DFT results

According to TASK on r²SCAN geometries, F-43m 3C-SiC with 1.56% Se occupancy of the C site (7.6×10²⁰ cm⁻³) (without spin-orbit coupling, periodic arrangement of neutral dopant atoms, undoped bulk r2SCAN cell dimensions) (remark: the same calculation in HSE06 missed its lab check; the Fermi level is uncertain) has a Fermi level relative to the valence band maximum of 2.451 eV.
According to r²SCAN+rVV10, the band of the O-H stretch of weakly hydrogen-bonded OH bonded to three La (the higher in wavenumber of 2 such; one mode per cell) at the reacting site before the step O-HfCl3* + H2O → O-HfCl2(OH)* + HCl (earlier: HfCl4 binds at O-H and loses Cl as HCl) on hydroxylated h-La₂O₃(0001) slab carrying 10.0 OH groups per nm² (slab model with a cell area of 1.2 nm²) (remark: such values missed their lab check in r2SCAN+rVV10; one of several forms of this termination; rough for a hydrogen-bonded group) has a band position with Morse anharmonic correction of 3544 1/cm.
At the PBE0-D3(BJ)//ωB97X-D3(BJ) level, the gas-phase dissociative electron attachment e⁻ + MgCp(OtBu) → Mg(OtBu)⁻ + Cp (remark: not checked against measurements) shows a thermodynamic energy threshold E_thr at 0 K of 2.18 eV.
At the HSE06 on r²SCAN geometries level, an O atom (neighbours Ga at 1.91 Å (which has 4 O), Ga at 2.06 Å (5 O), In at 2.24 Å (6 O), In at 2.30 Å (5 O); 2.44 Å from the defect) at an O vacancy (charge 0; the missing O was bonded to 2 In and 1 Ga; nearest metals In at 1.9 Å, In at 2.1 Å, Ga at 2.1 Å, In at 3.4 Å and In at 3.5 Å) in indium gallium oxide (amorphous, 3 In per 1 Ga) (remark: such values missed their lab check; a learned potential made the glass; it may ionize in a larger cell) shows a nuclear quadrupole coupling constant C_Q of ¹⁷O of -1.73 MHz and an electric field gradient asymmetry parameter of 0.16.